[r2SCAN+rVV10] clean (-111)-oriented monoclinic ZrO2 surface, C atom (bonded to 3 F and C; one of 2 alike) of intact adsorbed hexafluoroacetylacetone (enol), coverage 0.75 per nm² (remark: at best metastable, as a reacted form is lower): length of the shortest carbon–fluorine bond = 1.33 Å, maximum C–F bond length = 1.34 Å, bonded C–C distance = 1.55 Å, height h above the top non-H atom of the adsorbate-free slab = 2.2 Å
[r2SCAN+rVV10] hydroxylated monoclinic HfO2(-111), with 2.3 terminal OH and 2.3 bridging OH per nm², C atom (bonded to 2 F and C) of intact adsorbed hexafluorobutadiene, coverage 0.76 per nm² (remark: a bond of the surface opens): length of the shortest carbon–fluorine bond = 1.31 Å, maximum C–F bond length = 1.34 Å, bonded C–C distance = 1.33 Å, height h above the top non-H atom of the adsorbate-free slab = 1.7 Å
[r2SCAN+rVV10] clean TiN(100), C atom (in C2F3O2; bonded to 3 F and C) of reacted CF3COOH (split into C2F3O2 (on Ti) and H (on N)), coverage 0.86 per nm² (remark: other products may be lower): length of the shortest carbon–fluorine bond = 1.33 Å, maximum C–F bond length = 1.35 Å, bonded C–C distance = 1.55 Å, height h above the top non-H atom of the adsorbate-free slab = 4.0 Å
[r2SCAN+rVV10] clean RuAl(110), C atom (in C4F3; bonded to 2 F and C) of reacted hexafluorobutadiene (split into 3 × F (on Al and Ru) and C4F3 (on Al and Ru)), coverage 1.00 per nm² (remark: other products may be lower): length of the shortest carbon–fluorine bond = 1.31 Å, maximum C–F bond length = 1.33 Å, bonded C–C distance = 1.33 Å, height h above the top non-H atom of the adsorbate-free slab = 2.7 Å
[r2SCAN+rVV10] p(2×2)-O/Ir(111) (0.25 ML, fcc hollow), C atom (bonded to 3 F and C) of intact adsorbed CF3COOH, coverage 0.98 per nm² (remark: at best metastable, as a reacted form is lower; a bond of the surface opens): length of the shortest carbon–fluorine bond = 1.33 Å, maximum C–F bond length = 1.35 Å, bonded C–C distance = 1.55 Å, height h above the top non-H atom of the adsorbate-free slab = 2.8 Å
[r2SCAN+rVV10] α-cristobalite SiO2 (101) with silanol number αOH = 4.9 nm⁻² (single silanols), C atom (in C2F4; bonded to 2 F and C, and to Si of the surface) of reacted C2F4 (turned into C2HF4O (with OH from the slab, on Si)), coverage 0.61 per nm² (remark: other products may be lower): length of the shortest carbon–fluorine bond = 1.37 Å, maximum C–F bond length = 1.38 Å, bonded C–C distance = 1.53 Å, C(adsorbate)-Si(surface) bond distance = 1.93 Å, height h above the top non-H atom of the adsorbate-free slab = 0.2 Å
[r2SCAN+rVV10] adsorbate-free Ru(0001), C atom (bonded to 3 F, and to Ru of the surface) of intact adsorbed CF3, coverage 0.99 per nm²: length of the shortest carbon–fluorine bond = 1.33 Å, maximum C–F bond length = 1.42 Å, C(adsorbate)-Ru(surface) bond distance = 2.09 Å, height h above the top non-H atom of the adsorbate-free slab = 2.0 Å